Calculated properties

Task: estimate the PBEsol result for the ScBiO₃ (100) surface (Pnma) (film thickness 8.8 Å).
Answer: electron affinity χ 3.40 eV